Simulation summary

cuprite (Cu₂O), hydrogen interstitial defect (Hᵢ) / HSE06 / distance from the H atom to its nearest neighbour, Cu (charge +1): 1.78 Å / distance from the H atom to its nearest neighbour, Cu (charge 0): 1.79 Å / distance from the H atom to its nearest neighbour, Cu (charge -1): 1.58 Å